Computed values

When NaLi2IrH6 [P-3m1] is calculated with GGA-PBEsol, the bulk elastic modulus is 25 GPa.
We ran GGA-PBEsol on M'-LuTaO₄ [#13] (+0.75% (010) biaxial strain) and found that its electron band mass is 1.88 m₀.
When InGeSb [#186] is calculated with MACE-MPA-0 (machine-learned potential), the Hill shear modulus is 10.30 GPa, the Young's modulus (Voigt–Reuss–Hill average) is 27.58 GPa, the C11 is 42.75 GPa, the C12 is 24.28 GPa, the C13 is 24.32 GPa and the C33 is 30.24 GPa.
When Cu₄Zn₅ [#139] (+2% (001) biaxial strain) is calculated with GGA-PBEsol (remark: doubtful), the strain-induced change in total energy is 1.836 meV/atom.
We ran GGA-PBEsol on Ti4Si3O [Cmmm] and found that its mean atomic volume is 14.4 Å^3/atom.
We ran SOGGA on MoTaSeTe₃ [#156] and found that its density of states within about 0.4 eV of the Fermi energy is 0.488 states/eV per atom and its largest on-site spin moment is 0.027 μB.
When CaSbTe3 [R-3] is calculated with rev-vdW-DF2, the mean atomic volume is 36.1 Å^3/atom.
When Ca₃AlNSb₂ [#71] is calculated with GGA-PBEsol, the density of states within about 0.2 eV of the Fermi energy is 0.122 states/eV per atom.
We ran GGA-PBEsol on TiV5C4 [P4/m] and found that its bulk elastic modulus is 291 GPa.
We ran HSE12s on Zr3SeTe5 [P3m1] and found that its theoretical bandgap energy is 0.00 eV.
When HgZn₄SSe₄ [#160] is calculated with r²SCAN, the hole eff. mass (directional harmonic avg.) is 0.313 m₀.
When Ir₂BC [#187] is calculated with GGA-PBEsol, the mean atomic volume is 10.6 Å^3/atom.
We ran N12-SX on CaMgO₄ [#148] (P-1 ordered phase, 50% dissimilar pairs) (remark: doubtful: it includes the strain energy of another functional's geometry) and found that its ΔE vs. P21/c order is 25.86 meV/atom.
When scrutinyite-type SnO₂ (-4.5% (100) biaxial strain) is calculated with rigid-ion Morse (force field), the strain-induced change in total energy is 48.57 meV/atom and the mean in-plane stress (negative in compression) is -15.40 GPa.
When FeTe [#225] is calculated with GGA-PBEsol (remark: not the ground state), the density of states within about 0.2 eV of the Fermi energy is 2.152 states/eV per atom, the avg. Fermi velocity v_F is 2.253 10⁵ m/s, the spin polarisation of the electronic states near the Fermi level is -77.68 % and the largest on-site spin moment is 2.658 μB. In experiments on FeTe (P4/nmm), the ordered moment is 2 μB (for Fe).
When TlSe-type In₀.₅Ga₀.₅Se (initial space group P4/ncc) is calculated with HSE03 (remark: doubtful: it includes the strain energy of another functional's geometry), the total-energy difference E − E_I4/mcm is -31.80 meV/atom.